Simulation summary

BaLaMg5Si3 in No. 44 / DFT (r2SCAN) / E_form: -0.4 eV atom⁻¹
In6Ga2PNAs6 in No. 1 / DFT (r2SCAN) / E_form: -0.3 eV atom⁻¹
YAgSTe in No. 4 / r2SCAN+rVV10 (remark: doubtful: it includes the strain energy of another functional's geometry) / E_form: -1.3 eV atom⁻¹
HgZn2S3 in No. 4 / r2SCAN+D3(BJ) / E_form: -0.8 eV atom⁻¹
Rh2B in No. 58 / DFT (PBEsol) / E_form: -0.3 eV atom⁻¹
Bi3Sb5P6Se2 in No. 8 / OFR2 (remark: doubtful: it includes the strain energy of another functional's geometry) / E_form: 0.0 eV atom⁻¹
CsCaInBr6 in No. 149 / PET-OMat-S (machine-learned potential) / E_form: -1.6 eV atom⁻¹
CoSi in No. 14 / DFT (PBEsol) / E_form: -0.7 eV atom⁻¹ [experimental value: CoSi (P213): formation enthalpy = -100 kJ/mol (298 K)]
Sc4Rh8Zn2CdGa in I4/mmm / DFT (r2SCAN) / E_form: -0.8 eV atom⁻¹
spinel Sc2ZnO4 / SevenNet-l3i5 (machine-learned potential) / E_form: -2.9 eV atom⁻¹
Rb2WClBr5 in I4mm / optB88-vdW (remark: doubtful: it includes the strain energy of another functional's geometry) / E_form: -1.4 eV atom⁻¹
SmCo2Ge2 in No. 139 / DFT (PBEsol) / E_form: -0.6 eV atom⁻¹
Y2Pd6B in R-3m / hybrid DFT (HSE06) (remark: doubtful: it includes the strain energy of another functional's geometry) / E_form: -1.0 eV atom⁻¹
La3Au2Si4 in C2/m / DFT (r2SCAN) / E_form: -0.9 eV atom⁻¹
AsSBr in No. 11 / rVV10 / E_form: -0.5 eV atom⁻¹
NbVSn2S6Se2 in No. 8 / hybrid DFT (HSE06) (remark: doubtful: it includes the strain energy of another functional's geometry) / E_form: -0.7 eV atom⁻¹
Sc3Fe8Ga in No. 160 / DFT (r2SCAN) (remark: doubtful: it includes the strain energy of another functional's geometry) / E_form: -0.1 eV atom⁻¹
Pd2B in Pnnm / PET-OMat-S (machine-learned potential) / E_form: -0.3 eV atom⁻¹
Sc2SbBi in No. 194 / DFT (r2SCAN) / E_form: -1.0 eV atom⁻¹
Cd6SSe5 in No. 157 / DFT (PBEsol) / E_form: -0.6 eV atom⁻¹
Hf6Te7Se5 in No. 6 / GAM (remark: doubtful: it includes the strain energy of another functional's geometry) / E_form: -0.5 eV atom⁻¹
Li3VO4 in No. 13 / DFT (PBEsol) / E_form: -2.4 eV atom⁻¹
Rh2AsSb in P21/c / DFT (PBEsol) / E_form: -0.5 eV atom⁻¹
Sr2Cu3S2O3 in No. 44 / MACE-MPA-0 (machine-learned potential) / E_form: -1.2 eV atom⁻¹